Computed values

crystal, symmetry, method, remark, mixing energy relative to SrHfO3 and SrTiO3 in the I4/mcm structure [meV/atom]
ordered SrHf0.5Ti0.5O3, I4/m, r2SCAN, doubtful: the cell and its end members may not have kept one structure, 8.334